1. FeCo5 (Cmmm): r²SCAN highest magnetic moment on any atom 2.97 Bohr magnetons, saturation magnetization 2.17 T, absolute spin polarisation at the Fermi level 66 %, energetic preference for ferromagnetism over the lowest-lying alternative ordering 194 meV per magnetic atom
2. Sc-V-Ga compound ScV₂Ga₄ (I4/mmm): r²SCAN highest magnetic moment on any atom 1.57 Bohr magnetons, saturation magnetization 0.00 T, absolute spin polarisation at the Fermi level 0.00 %, energetic preference for ferromagnetism over the lowest-lying alternative ordering -115 meV per magnetic atom
3. FePO₄·H₂O (C2/c): r2SCAN+U highest magnetic moment on any atom 3.99 Bohr magnetons, saturation magnetization 0.00 T, energetic preference for ferromagnetism over the lowest-lying alternative ordering -22 meV per magnetic atom
4. Cu₃Li₄Mn₃O₁₆Sb₂ (Cm): r²SCAN (remark: the magnetic order is undecided) highest magnetic moment on any atom 2.52 Bohr magnetons, saturation magnetization 0.00 T, energetic preference for ferromagnetism over the lowest-lying alternative ordering -20 meV per magnetic atom